ordered In0.5Al0.5P (P-4m2, no. 115), aluminum-site tantalum, Δμi = 0 for all elements, relative to the elemental phases; HSE06 (remark: a hybrid suits this metal reservoir poorly; not checked against measurements); defect formation energy E^f for a mid-gap Fermi level 2.32 eV; lowest-formation-energy charge state at midgap 0.00 e; E_f(q = +2, EF = E_VBM) 0.72 eV; E_f(q = +1, EF = E_VBM) 1.22 eV; E_f(q = 0, EF = E_VBM) 2.32 eV; E_f(q = -1, EF = E_VBM) 4.51 eV
aminated m-HfO2(001) surface with bridging NH2 and bridging OH coverages of 3.8 and 3.8 nm⁻², respectively, surface N atom (bonded to 2 H and 2 Hf, and to Hf of the adsorbate; donating an H bond to Cl; 0.1 Å above the adsorbate-free surface's top heavy atom) beside intact adsorbed HfCl4, surface concentration Γ = 0.95 nm⁻²; PBEsol ΔSCF on r2SCAN+rVV10 geometries (remark: its lab check passed, but had no case like this; the surface is metastable, as it has a lower form); EB(N 1s) (adsorbate-free surface E_vac = 0, calibrated to one experimental line) 402.34 eV
F-covered α-cristobalite SiO2(101) (F coverage = 4.9 nm⁻²), C atom (in C2H6N; bonded to 3 H and N; one of 2 alike) of reacted ZrCp(NMe2)3 (split into C9H17FN2Zr (with F from the slab, with no bond to the surface) and C2H6N (on Si)), surface concentration Γ = 0.61 nm⁻²; PBEsol ΔSCF on r2SCAN+rVV10 geometries (remark: its lab check passed, but had no case like this; other products may be lower); EB(C 1s) (adsorbate-free surface E_vac = 0, calibrated to one experimental line) 291.16 eV
hafnium diboride (P6/mmm, no. 191), interstitial chlorine diffusion, fastest direction: [001]; r2SCAN + harmonic transition-state theory (remark: not checked against measurements; most of the impurity would be trapped at vacancies, so a measured diffusivity would be lower); log₁₀[D(100 °C)/(m² s⁻¹)] -20.8; log₁₀[D(400 °C)/(m² s⁻¹)] -14.3; log₁₀[D(800 °C)/(m² s⁻¹)] -11.2; effective activation energy of diffusivity, −kB d(ln D)/d(1/T), at 400 °C 1.09 eV; log10 of the diffusion pre-exponential factor D0 (m²/s) at 400 °C -6.1
oxygen vacancy (V_O) in the vicinity of the Si4O5N2/Si(001) interface, 0.8 Å into the amorphous Si4O5N2 from interface 1, total charge 0, reaction: among the atoms of Si-Si + HF, a step that breaks F-H and forms Si-F and Si-H; HSE06 (remark: one path at one site in one model; an end point may not be fully relaxed; may include a change elsewhere in the stack; the products have a lower arrangement; not checked against measurements); reaction energy, ΔE -3.03 eV
the gas-phase protolysis MoH2(EtCp)2 + CH3OH → MoH2(CH3O)(EtCp) + EtCpH, EtCpH: 1-ethylcyclopentadiene; transition-state theory with Eckart tunneling on r2SCAN-D4//ωB97X-D3(BJ) (remark: the same calculation in ωB97M-V missed its lab check on rates; part of the path wasn't followed, so the barrier may be higher); common logarithm of the high-pressure limiting rate coefficient in cm³ molecule⁻¹ s⁻¹ at 100 °C -32.7; common logarithm of the high-pressure limiting rate coefficient in cm³ molecule⁻¹ s⁻¹ at 200 °C -29.0; common logarithm of the high-pressure limiting rate coefficient in cm³ molecule⁻¹ s⁻¹ at 300 °C -26.6; common logarithm of the high-pressure limiting rate coefficient in cm³ molecule⁻¹ s⁻¹ at 400 °C -24.8
Al2O3 on Ge(001), added N atom (bonded to 3 Ge at 1.89 to 2.00 Å; 1.1 Å into the Ge from the interface) at a Ge dangling bond (backed by three Ge) with N in place of the Ge (charge -1; spin moment 1 μB; 1.1 Å into the Ge from the interface) in a stack; HSE06 (remark: one small model of the interface); IAO-derived net atomic charge q(N) in the ground state -0.84 e
reactant complex of the gas-phase protolysis Hf(N(CH3)2)4 + CH3CH(CH3)OH → Hf(CH3CH(CH3)O)(N(CH3)2)3 + HN(CH3)2, multiplicity: singlet; ωB97X-D3(BJ); hafnium–nitrogen distance for the bond that the reaction cleaves 2.10 angstrom; bond order (Mayer) of the Hf–N bond broken on going from reactants to products 0.88; hydrogen–oxygen distance for the bond that the reaction cleaves 0.97 angstrom; bond order (Mayer) of the H–O bond broken on going from reactants to products 0.90; Hf–O separation for the bond created by the reaction 2.44 angstrom; Hf-O MBO (bond formed on reaction) 0.28